PBEsol+DMFT predicts that PtRhTi2 (space group P4/mmm, tetragonal) has a largest lasting moment of a d shell in the paramagnet of 0.251 μB, a largest instantaneous moment of a d shell of 1.607 μB and a mass enhancement of the quasiparticles of 1.246.
PBEsol+DMFT gives Fe2MnPt3 (space group C2/m, monoclinic) (remark: not the ground state) a largest lasting moment of a d shell in the paramagnet of 3.872 μB and a largest instantaneous moment of a d shell of 3.988 μB.
PBEsol+DMFT gives S2Se4Ti3 (space group P3m1, trigonal) (biaxially strained by -1% in the (0001) plane) a largest lasting moment of a d shell in the paramagnet of 0.040 μB, a largest instantaneous moment of a d shell of 1.478 μB and a mass enhancement of the quasiparticles of 1.093.
PBEsol+DMFT gives Al5CoY (space group P4/mmm, tetragonal) a largest lasting moment of a d shell in the paramagnet of 0.042 μB, a largest instantaneous moment of a d shell of 1.318 μB and a mass enhancement of the quasiparticles of 1.086.
PBEsol+DMFT predicts that Ag2AuNi5 (space group Fmm2, orthorhombic) has a largest lasting moment of a d shell in the paramagnet of 0.423 μB, a largest instantaneous moment of a d shell of 1.018 μB and a mass enhancement of the quasiparticles of 2.853.
PBEsol+DMFT predicts that CuNb2S5O (space group P1) (+4.5% uniaxial strain along [010]) has a largest lasting moment of a d shell in the paramagnet of 0.046 μB, a largest instantaneous moment of a d shell of 1.617 μB and a mass enhancement of the quasiparticles of 1.023.
PBEsol+DMFT predicts that TiZn (space group P4/mmm, tetragonal) has a largest lasting moment of a d shell in the paramagnet of 0.448 μB, a largest instantaneous moment of a d shell of 1.772 μB and a mass enhancement of the quasiparticles of 1.487.
PBEsol+DMFT predicts that PPdSc (space group F-43m, cubic) (constrained to the ScPdAs lattice) has a largest lasting moment of a d shell in the paramagnet of 0.000 μB and a largest instantaneous moment of a d shell of 0.785 μB.
PBEsol+DMFT gives CaNRhSi (space group P4/nmm, tetragonal) a largest lasting moment of a d shell in the paramagnet of 0.032 μB, a largest instantaneous moment of a d shell of 1.062 μB and a mass enhancement of the quasiparticles of 1.033.
PBEsol+DMFT gives HfNbO4 (space group I-4m2, tetragonal) (under 12 GPa) a largest lasting moment of a d shell in the paramagnet of 0.518 μB, a largest instantaneous moment of a d shell of 1.485 μB and a mass enhancement of the quasiparticles of 1.619.
PBEsol+DMFT gives FeNaS2 (space group C2/m, monoclinic) (remark: not the ground state) a largest lasting moment of a d shell in the paramagnet of 0.552 μB, a largest instantaneous moment of a d shell of 1.922 μB and a mass enhancement of the quasiparticles of 1.597.
PBEsol+DMFT predicts that V6C3N (space group R3) has a largest lasting moment of a d shell in the paramagnet of 0.164 μB, a largest instantaneous moment of a d shell of 1.790 μB and a mass enhancement of the quasiparticles of 1.269.
PBEsol+DMFT gives MoNb2Ru9 (space group P-3m1, trigonal) a largest lasting moment of a d shell in the paramagnet of 0.153 μB, a largest instantaneous moment of a d shell of 1.772 μB and a mass enhancement of the quasiparticles of 1.208.
PBEsol+DMFT gives BaN2V (space group P4/nmm, tetragonal) a largest lasting moment of a d shell in the paramagnet of 0.654 μB, a largest instantaneous moment of a d shell of 1.696 μB and a mass enhancement of the quasiparticles of 1.941.
PBEsol+DMFT gives ordered Hf1.5Ti0.5BiP (space group P3m1, trigonal) a largest lasting moment of a d shell in the paramagnet of 0.075 μB, a largest instantaneous moment of a d shell of 1.645 μB and a mass enhancement of the quasiparticles of 1.057.
PBEsol+DMFT gives MgSe3Ti (space group R-3, rhombohedral) (constrained to the MgSiSe3 lattice) a largest lasting moment of a d shell in the paramagnet of 0.000 μB and a largest instantaneous moment of a d shell of 1.450 μB.
PBEsol+DMFT gives MoTa3W2 (space group P3m1, trigonal) a largest lasting moment of a d shell in the paramagnet of 0.045 μB, a largest instantaneous moment of a d shell of 1.728 μB and a mass enhancement of the quasiparticles of 1.015.
PBEsol+DMFT gives Al3V2 (space group C2/m, monoclinic) a largest lasting moment of a d shell in the paramagnet of 0.188 μB, a largest instantaneous moment of a d shell of 1.897 μB and a mass enhancement of the quasiparticles of 1.267.
PBEsol+DMFT predicts that S2Te2TiW (space group P-6m2, hexagonal) has a largest lasting moment of a d shell in the paramagnet of 0.168 μB, a largest instantaneous moment of a d shell of 1.449 μB and a mass enhancement of the quasiparticles of 1.098.
PBEsol+DMFT predicts that Ca2NbO4 (space group I4/mmm) has a largest lasting moment of a d shell in the paramagnet of 0.333 μB, a largest instantaneous moment of a d shell of 1.489 μB and a mass enhancement of the quasiparticles of 1.358.
PBEsol+DMFT gives TaFeAuAl (space group F-43m) (remark: not the ground state) a largest lasting moment of a d shell in the paramagnet of 1.605 μB and a largest instantaneous moment of a d shell of 2.129 μB.
PBEsol+DMFT predicts that GaRu5 (space group Cmmm, orthorhombic) (constrained to the Fe5Ga lattice) has a largest lasting moment of a d shell in the paramagnet of 0.121 μB, a largest instantaneous moment of a d shell of 1.557 μB and a mass enhancement of the quasiparticles of 1.189.
PBEsol+DMFT predicts that SrNiAuZn2 (space group Cmcm) has a largest lasting moment of a d shell in the paramagnet of 0.048 μB, a largest instantaneous moment of a d shell of 0.871 μB and a mass enhancement of the quasiparticles of 1.118.
PBEsol+DMFT gives MoSTe (space group R3m, rhombohedral) (biaxially strained by -1% in the (0001) plane) a largest lasting moment of a d shell in the paramagnet of 0.075 μB and a largest instantaneous moment of a d shell of 1.760 μB.
PBEsol+DMFT predicts that VH4O2BrCl (space group Cm) (remark: not the ground state) has a largest lasting moment of a d shell in the paramagnet of 2.965 μB and a largest instantaneous moment of a d shell of 3.041 μB.
PBEsol+DMFT predicts that BaFeO3 (space group Pm-3m, cubic) ((001) biaxial strain, ε_∥ = -2.25%, ε_⊥ = 0) has a largest lasting moment of a d shell in the paramagnet of 3.679 μB and a largest instantaneous moment of a d shell of 3.851 μB.
PBEsol+DMFT gives NiPTe (space group P3m1, trigonal) a largest lasting moment of a d shell in the paramagnet of 0.050 μB, a largest instantaneous moment of a d shell of 1.011 μB and a mass enhancement of the quasiparticles of 1.073.
PBEsol+DMFT predicts that In9MoNb2 (space group Fmmm, orthorhombic) has a largest lasting moment of a d shell in the paramagnet of 0.695 μB, a largest instantaneous moment of a d shell of 1.931 μB and a mass enhancement of the quasiparticles of 1.491.
PBEsol+DMFT predicts that AgAlCo2 (space group P3m1, trigonal) (+1% strain applied along the [1-100] axis) has a largest lasting moment of a d shell in the paramagnet of 1.292 μB, a largest instantaneous moment of a d shell of 1.780 μB and a mass enhancement of the quasiparticles of 3.035.
PBEsol+DMFT gives Mn3Mo (space group Immm, orthorhombic) (biaxially strained by -1.6% in the (001) plane) a largest lasting moment of a d shell in the paramagnet of 1.409 μB, a largest instantaneous moment of a d shell of 2.383 μB and a mass enhancement of the quasiparticles of 2.605.
PBEsol+DMFT gives CrIr3 (space group Pm-3m, cubic) (+3% strain applied along the [111] axis) a largest lasting moment of a d shell in the paramagnet of 1.214 μB, a largest instantaneous moment of a d shell of 2.373 μB and a mass enhancement of the quasiparticles of 1.922.
PBEsol+DMFT predicts that ordered MoPtSe3.5Te0.5 (space group P3m1, trigonal) (constrained to the Zr2Pt2Se7Te lattice) has a largest lasting moment of a d shell in the paramagnet of 1.546 μB, a largest instantaneous moment of a d shell of 2.325 μB and a mass enhancement of the quasiparticles of 2.483.